formula	space group	system	functional	remark	result
amorphous In-Ga mixed oxide with a molar In-to-Ga ratio of 2:1	-	In atom (neighbours O at 2.11, 2.12, 2.17, 2.19, 2.21 and 2.25 Å; nearest metal In at 3.05 Å; 3.69 Å from the defect) at an O vacancy (charge +2; the missing O was bonded to 2 In and 2 Ga; nearest metals In at 1.8 Å, Ga at 2.1 Å, In at 2.2 Å, Ga at 2.6 Å and Ga at 3.4 Å)	r2SCAN	not checked against measurements; a learned potential made the glass; includes a lasting rearrangement of the glass; without the cell's charged background, about 0.2 eV higher per unit of positive charge; with the core hole its sign may differ	initial-state ΔBE(In 1s) vs. the In mean in the defect-free film -0.70 eV; initial-state ΔBE(In 1s) vs. the same atom without the defect -0.53 eV
dissociation of adsorbed SiH$_{3}$CH$_{3}$ into adsorbed SiH$_{2}$CH$_{3}$ and H on the F-covered, Si-terminated Mo$_{3}$Si(110) surface (17.7 F nm⁻²)	-	lateral cell area: 1.35 nm²	harmonic transition-state theory on optB88-vdW//rev-vdW-DF2	the same calculation in rev-vdW-DF2 missed its lab check on clean surfaces' barriers; the surface itself rearranges; the layer rearranges into a higher form than its reference, and a lower one may exist	200 °C forward rate constant, log10(k/s⁻¹) -16.6; 300 °C forward rate constant, log10(k/s⁻¹) -11.8; 400 °C forward rate constant, log10(k/s⁻¹) -8.4; log10 of the probability of reaction per impinging gas molecule at 300 °C, provided the layer does not block it -23.5
wurtzite GaN	P63mc	Ca on Ga's site next to Ca on Ga's site, in its lowest form at each charge	HSE06	not checked against measurements	lowest principal elastic dipole moment at charge -1 and E$_{F}$ = E$_{v}$ (positive sign: defect expands the lattice) 21.9 eV; second-largest principal value of the elastic dipole tensor P$_{ij}$ at q = -1 with the Fermi level at the valence band edge (positive sign for expansion) 30.5 eV; maximum eigenvalue of the elastic dipole tensor P$_{ij}$ for q = -1 and E$_{F}$ = E$_{VBM}$ (positive = expansive) 30.7 eV
reaction SiH3N(CH3)2* → N(CH3)2* + SiH3* on Ru/Si-terminated CsCl-type RuSi(110) precovered with 3.1 PF3 per nm²	-	lateral cell area: 0.97 nm²	r2SCAN+rVV10//rev-vdW-DF2	the same calculation in rev-vdW-DF2 missed its lab check on clean surfaces' barriers; the surface itself rearranges; no saddle was found on the path	proposed-path barrier height above the adsorbed initial state 0.97 eV; highest energy on the proposed pathway, relative to the vapor-phase reactant -0.75 eV; ΔE$_{max}$ of the proposed path (covered − clean surface, gas-phase reference) 0.42 eV
β-gallia	-	vanadium substitutional on gallium, most stable geometry for each charge state	DD-r2SCAN	not checked against measurements	relaxation volume in charge state 0 1.9 Å^3
hydrogen interstitial (H_i) in a-In-Si-Zn-O with In:Si:Zn = 3:1:2	-	site-averaged value	r2SCAN + transition-state theory	a learned potential made the glass; not checked against measurements	log10 of the proton hop rate (s⁻¹) to another O, lowest-barrier hop, charge state +1, 100 °C 5.2; log10 of the proton hop rate (s⁻¹) to another O, lowest-barrier hop, charge state +1, 250 °C 7.5; log10 of the proton hop rate (s⁻¹) to another O, lowest-barrier hop, charge state +1, 400 °C 8.8
zinc-blende indium(III) phosphide	-	$\mathrm{C_{P}}$–$\mathrm{Se_{P}}$ complex, charge 0, atom: Se with 4 In at 2.71 to 2.80 Å, part of the defect	PBEsol ΔSCF on r2SCAN geometries	such values missed their lab check, which had only other elements; one k-point can split like atoms by about 0.3 eV	Se 3d core-level shift with respect to Se_P in the +1 charge state -0.30 eV
CHNC* on Pt(111)	-	-	r2SCAN+rVV10//rev-vdW-DF2	the same calculation in rev-vdW-DF2 missed its lab check	energy of formation from CH$_{4}$(g), NH$_{3}$(g) and H$_{2}$(g) 3.87 eV
amorphous In-Ga-Zn oxide (In:Ga:Zn = 2:1:2)	-	91 O atoms, defect-free, quenched sample 5	r2SCAN with semicore states	such values missed their lab check; a learned potential made the glass	average magnitude of the ¹⁷O quadrupole coupling constant C_Q over all O atoms 3.42 MHz; mean absolute ¹⁷O quadrupolar coupling constant C_Q over the 38 sites coordinated by 3 metal atoms 4.55 MHz; mean absolute ¹⁷O quadrupolar coupling constant C_Q over the 53 sites coordinated by 4 metal atoms 2.61 MHz
adsorbed CH$_{2}$NCHCH on Al-terminated Ni$_{2}$Al$_{3}$(10-11)	-	-	optB88-vdW//rev-vdW-DF2	the same calculation in rev-vdW-DF2 missed its lab check	energy of formation from CH$_{4}$(g), NH$_{3}$(g) and H$_{2}$(g) 2.27 eV
β-Si$_{3}$N$_{4}$(0001) with 6.0 NH$_{2}$/nm² and 6.0 NH/nm²	-	band of the antisymmetric N-H stretch of hydrogen-bonded NH2 bonded to Ru and Si (one mode per cell) at the reacting site after the step Ru(dmbd)(CO)3 → Ru(dmbd)(CO)2* + CO (dmbd = 2,3-dimethylbutadiene), A$_{cell}$ = 1.5 nm²	PBEsol	not checked against measurements; the product may have lower forms	out-of-plane IR intensity per cell 1.8 km/mol
As dangling bond (backed by two Ga and one As) with O in place of the As near the interface of Al2O3 on As-terminated GaAs(001)	-	in GaAs, 1.2 Å from the lower As-terminated GaAs(001)/Al$_{2}$O$_{3}$ interface (no. 2)	HSE06	one site in one model; a nearby site is lower; a lower state of another sort isn't counted; includes a wider rearrangement of the stack; this method missed its lab check	thermodynamic charge-state transition energy (0/-1) from the valence band top of GaAs 0.47 eV
diamond cubic elemental silicon	-	$\mathrm{Fe_{i}}$ defect, q = +1, 3 unpaired spins	r2SCAN + T-matrix	not checked against measurements; leaves out scattering by the defect's spin or reorientation; rough, as its electronic state depends on the k-points	minimum resonant phonon-scattering frequency, sharp or broad, from the phase shifts δ(ω) 2.6 THz
glassy Hf$_{2}$Si$_{2}$O$_{5}$N$_{2}$	-	reaction Hf-N + HCl → Hf-Cl + H-N of one molecule with one Hf-N bond, one representative site, d(Hf–N) = 2.41 Å, attacked Hf bound to 5 O + 3 N, leaving N to 2 Si + 2 Hf, ∠Hf–N–X = 90°, 97°, 129°	PBE0-D3(BJ) on r2SCAN+rVV10 geometries	a learned potential made the glass; the molecule falls apart with no barrier; the attacked bond doesn't fully break	calculated HOMO–LUMO gap of the product cell at Γ 5.07 eV
Al2SbAs	P-4m2	O on Sb's site, an ordered alloy	HSE06	-	d$_{NN}$(O–Al) at q = +1 1.73 Å; off-center distance of the O dopant, charge state +1 1.00 Å; d$_{NN}$(O–Al) at q = -1 1.73 Å; off-center distance of the O dopant, charge state -1 1.23 Å
amorphous Ga-Zn oxide (Ga:Zn = 1:2)	-	Zn atom (bonded to 4 O; 2.60 Å from the defect) at interstitial H (charge -1; as a hydroxyl; nearest metals Zn at 2.5 Å, Ga at 2.5 Å, Zn at 2.6 Å, Ga at 2.7 Å and Zn at 2.8 Å)	HSE06 on r2SCAN geometries	such values missed their lab check; a learned potential made the glass; it may ionize in a larger cell; metals trap two of the electrons, and in HSE06 such forms are almost never as stable as charge +1	electric quadrupole interaction constant C_Q(⁶⁷Zn) 13.8 MHz